Simulation summary

According to r²SCAN, the (111) facet of HfZr2 [C2/m] has a surface energy γ of 1.89 J/m2. According to GGA-PBE, the (111) facet of CsCl-type LaZn [Pm-3m] has a surface energy γ of 0.91 J/m2. According to r²SCAN, the (110) facet of CaGa4 [C2/m] has a surface energy γ of 0.73 J/m2. At the r²SCAN level, the (100) facet of Sr3ThN3 [Pm-3m] shows a surface energy γ of 0.48 J/m2. According to GGA-PBE, the (111) facet of AcIr2 [Fd-3m] has a surface energy γ of 1.40 J/m2. According to r2SCAN+rVV10, the (10-12) facet of Li2ThN2 [P-3m1] has a surface energy γ of 1.15 J/m2. According to GGA-PBE, the (001) surface of CsTc2P2 [I4/mmm] (another cut) has a surface energy γ of 0.60 J/m2. At the r2SCAN+rVV10 level, the (110) facet of B2 YAl shows a surface energy γ of 1.28 J/m2. According to r²SCAN, the (10-10) facet of Lu2O2S [P63/mmc] has a surface energy γ of 1.04 J/m2. At the r²SCAN level, the (101) facet of RaPd2P2 [P4/nmm] shows a surface energy γ of 0.54 J/m2. According to GGA-PBE, the (101) facet of ThNi [Pnma] (no spin) has a surface energy γ of 1.13 J/m2. According to r²SCAN, the (010) facet of BaSn [Cmcm] has a surface energy γ of 0.30 J/m2. At the GGA-PBE level, the (001) surface of KNi2Si2 [I4/mmm] (no spin) shows a surface energy γ of 0.38 J/m2. According to r2SCAN+rVV10, the (111) facet of LiGaGe [F-43m] (remark: may be polar) has a surface energy γ of 0.94 J/m2. At the r2SCAN+rVV10 level, the (10-10) facet of α-BeO shows a surface energy γ of 1.78 J/m2. According to r²SCAN, the (10-11) surface of BeZnAl6As8 [P3m1] (remark: perhaps lowered by a distortion) has a surface energy γ of 0.71 J/m2. At the r²SCAN level, the (01-12) facet of Ni2In2Ga [P-3m1] (no spin) shows a surface energy γ of 1.17 J/m2. According to GGA-PBE, the (001) facet of BaRh2P2 [I4/mmm] has a surface energy γ of 0.58 J/m2. At the r2SCAN+rVV10 level, the (001) facet of Ce4H(NH2)3N4 [Pm] shows a surface energy γ of 0.32 J/m2. At the r2SCAN+rVV10 level, the (01-2) surface of Na3TaBr2F6 [P-1] (remark: perhaps lowered by a distortion) shows a surface energy γ of 0.24 J/m2. At the r2SCAN+rVV10 level, the (10-11) facet of BiTeCl [P63mc] shows a surface energy γ of 0.48 J/m2. According to r²SCAN, the (100) surface of PrBS3 [Pna21] has a surface energy γ of 0.41 J/m2. According to GGA-PBE, the (100) facet of SrCu4Sn2 [I4/mcm] (another cut) has a surface energy γ of 0.83 J/m2. According to r2SCAN+rVV10, the (110) surface of Sr3BiN [Pm-3m] has a surface energy γ of 0.87 J/m2.